We ran PBEsol+DMFT on cubic NbRuSr$_{2}$O$_{6}$ (No. 225) and found that its max. long-lived d moment (PM state) is 0.796 Bohr magnetons, its maximum instantaneous local moment of a d shell is 1.406 Bohr magnetons and its m*/m$_{band}$ is 2.794. When cubic SnRh$_{3}$ (No. 221) is calculated with PBEsol+DMFT, the max. long-lived d moment (PM state) is 0.094 Bohr magnetons, the maximum instantaneous local moment of a d shell is 1.232 Bohr magnetons and the m*/m$_{band}$ is 1.183. When tetragonal Co$_{2}$MoCrTi$_{4}$ (No. 123) ((1+1) SL) is calculated with PBEsol+DMFT, the max. long-lived d moment (PM state) is 0.922 Bohr magnetons, the maximum instantaneous local moment of a d shell is 2.213 Bohr magnetons and the m*/m$_{band}$ is 1.468. We ran PBEsol+DMFT on monoclinic CrTiLiNaSe$_{4}$ (No. 10) ((1+1) SL) and found that its max. long-lived d moment (PM state) is 3.404 Bohr magnetons and its maximum instantaneous local moment of a d shell is 3.596 Bohr magnetons. We ran PBEsol+DMFT on trigonal Ni$_{3}$PdCo$_{2}$ (No. 156) and found that its max. long-lived d moment (PM state) is 1.270 Bohr magnetons, its maximum instantaneous local moment of a d shell is 1.774 Bohr magnetons and its m*/m$_{band}$ is 2.788. We ran PBEsol+DMFT on trigonal AlAuNiHf (No. 164) and found that its max. long-lived d moment (PM state) is 0.063 Bohr magnetons, its maximum instantaneous local moment of a d shell is 1.021 Bohr magnetons and its m*/m$_{band}$ is 1.086. When trigonal MoCs$_{2}$I$_{3}$Br$_{3}$ (No. 156) ((1+1) SL) is calculated with PBEsol+DMFT, the max. long-lived d moment (PM state) is 1.949 Bohr magnetons, the maximum instantaneous local moment of a d shell is 2.411 Bohr magnetons and the m*/m$_{band}$ is 2.858. We ran PBEsol+DMFT on tetragonal Al$_{2}$Co$_{2}$Ir$_{2}$FeHf (No. 115) and found that its max. long-lived d moment (PM state) is 2.602 Bohr magnetons and its maximum instantaneous local moment of a d shell is 2.799 Bohr magnetons. When orthorhombic FeNaF$_{3}$ (No. 63) is calculated with PBEsol+DMFT, the max. long-lived d moment (PM state) is 3.916 Bohr magnetons and the maximum instantaneous local moment of a d shell is 3.927 Bohr magnetons. We ran PBEsol+DMFT on tetragonal HfCo$_{2}$Ge$_{2}$ (No. 139) and found that its max. long-lived d moment (PM state) is 0.184 Bohr magnetons, its maximum instantaneous local moment of a d shell is 1.383 Bohr magnetons and its m*/m$_{band}$ is 1.326. When tetragonal Al$_{2}$Co$_{2}$Sc (No. 139) is calculated with PBEsol+DMFT, the max. long-lived d moment (PM state) is 0.084 Bohr magnetons, the maximum instantaneous local moment of a d shell is 1.359 Bohr magnetons and the m*/m$_{band}$ is 1.198. We ran PBEsol+DMFT on monoclinic W$_{5}$Nb (No. 12) and found that its max. long-lived d moment (PM state) is 0.087 Bohr magnetons, its maximum instantaneous local moment of a d shell is 1.698 Bohr magnetons and its m*/m$_{band}$ is 1.014. When WPtRhCo (Ama2) (1 + 1 superlattice) is calculated with PBEsol+DMFT, the max. long-lived d moment (PM state) is 0.417 Bohr magnetons, the maximum instantaneous local moment of a d shell is 1.525 Bohr magnetons and the m*/m$_{band}$ is 1.411. We ran PBEsol+DMFT on monoclinic W$_{5}$Mo$_{5}$Nb$_{2}$ (No. 10) ((1+1) SL) and found that its max. long-lived d moment (PM state) is 0.090 Bohr magnetons, its maximum instantaneous local moment of a d shell is 1.725 Bohr magnetons and its m*/m$_{band}$ is 1.056. We ran PBEsol+DMFT on orthorhombic CoFeMn$_{10}$ (No. 65) ((1+1) SL) and found that its max. long-lived d moment (PM state) is 0.818 Bohr magnetons, its maximum instantaneous local moment of a d shell is 2.201 Bohr magnetons and its m*/m$_{band}$ is 1.920. We ran PBEsol+DMFT on tetragonal InNi$_{2}$Cu$_{2}$Sb (No. 115) ((2+2) SL) and found that its max. long-lived d moment (PM state) is 0.151 Bohr magnetons, its maximum instantaneous local moment of a d shell is 0.991 Bohr magnetons and its m*/m$_{band}$ is 1.458. We ran PBEsol+DMFT on tetragonal FeMnB (No. 125) ((2+2) SL) and found that its max. long-lived d moment (PM state) is 0.720 Bohr magnetons, its maximum instantaneous local moment of a d shell is 1.993 Bohr magnetons and its m*/m$_{band}$ is 1.790. When LaNiSiN (P4/nmm) is calculated with PBEsol+DMFT, the max. long-lived d moment (PM state) is 0.056 Bohr magnetons, the maximum instantaneous local moment of a d shell is 0.985 Bohr magnetons and the m*/m$_{band}$ is 1.139. We ran PBEsol+DMFT on Sc2Ti2GaGe (P4/nmm) (2 + 2 superlattice) and found that its max. long-lived d moment (PM state) is 0.331 Bohr magnetons, its maximum instantaneous local moment of a d shell is 1.674 Bohr magnetons and its m*/m$_{band}$ is 1.247. When V2FeRu (Pmma) (2 + 2 superlattice) is calculated with PBEsol+DMFT, the max. long-lived d moment (PM state) is 0.946 Bohr magnetons, the maximum instantaneous local moment of a d shell is 1.908 Bohr magnetons and the m*/m$_{band}$ is 1.908. We ran PBEsol+DMFT on orthorhombic VTaTiZrN$_{2}$ (No. 25) ((1+1) SL) and found that its max. long-lived d moment (PM state) is 0.211 Bohr magnetons, its maximum instantaneous local moment of a d shell is 1.830 Bohr magnetons and its m*/m$_{band}$ is 1.188. When Cu2AuGaS4 (I-42m) is calculated with PBEsol+DMFT, the max. long-lived d moment (PM state) is 0.020 Bohr magnetons, the maximum instantaneous local moment of a d shell is 0.419 Bohr magnetons and the m*/m$_{band}$ is 1.007. We ran PBEsol+DMFT on tetragonal PtPdZrGe$_{2}$ (No. 119) and found that its max. long-lived d moment (PM state) is 0.020 Bohr magnetons, its maximum instantaneous local moment of a d shell is 0.732 Bohr magnetons and its m*/m$_{band}$ is 1.007. We ran PBEsol+DMFT on MgCo2In (P4/mmm) and found that its max. long-lived d moment (PM state) is 0.317 Bohr magnetons, its maximum instantaneous local moment of a d shell is 1.383 Bohr magnetons and its m*/m$_{band}$ is 1.760. We ran PBEsol+DMFT on tetragonal AgRuW$_{2}$ (No. 123) and found that its max. long-lived d moment (PM state) is 0.111 Bohr magnetons, its maximum instantaneous local moment of a d shell is 1.527 Bohr magnetons and its m*/m$_{band}$ is 1.081. We ran PBEsol+DMFT on hexagonal PdCo$_{5}$ (No. 187) and found that its max. long-lived d moment (PM state) is 1.014 Bohr magnetons, its maximum instantaneous local moment of a d shell is 1.686 Bohr magnetons and its m*/m$_{band}$ is 2.326. We ran PBEsol+DMFT on hexagonal Ni$_{2}$Co$_{3}$Y (No. 191) and found that its max. long-lived d moment (PM state) is 0.710 Bohr magnetons, its maximum instantaneous local moment of a d shell is 1.573 Bohr magnetons and its m*/m$_{band}$ is 2.100. When MgFePd2 (Pmmm) is calculated with PBEsol+DMFT (remark: not the ground state), the max. long-lived d moment (PM state) is 2.809 Bohr magnetons and the maximum instantaneous local moment of a d shell is 2.900 Bohr magnetons. When tetragonal PdPtSi (No. 129) is calculated with PBEsol+DMFT, the max. long-lived d moment (PM state) is 0.016 Bohr magnetons, the maximum instantaneous local moment of a d shell is 0.710 Bohr magnetons and the m*/m$_{band}$ is 1.013. When orthorhombic V$_{4}$Hf$_{2}$AsP (No. 38) ((1+1) SL) is calculated with PBEsol+DMFT, the max. long-lived d moment (PM state) is 0.192 Bohr magnetons, the maximum instantaneous local moment of a d shell is 1.878 Bohr magnetons and the m*/m$_{band}$ is 1.253. We ran PBEsol+DMFT on monoclinic Co$_{4}$Rh (No. 12) and found that its max. long-lived d moment (PM state) is 0.740 Bohr magnetons, its maximum instantaneous local moment of a d shell is 1.626 Bohr magnetons and its m*/m$_{band}$ is 2.106. We ran PBEsol+DMFT on tetragonal FeMoTa$_{2}$ (No. 123) and found that its max. long-lived d moment (PM state) is 0.455 Bohr magnetons, its maximum instantaneous local moment of a d shell is 1.776 Bohr magnetons and its m*/m$_{band}$ is 1.471.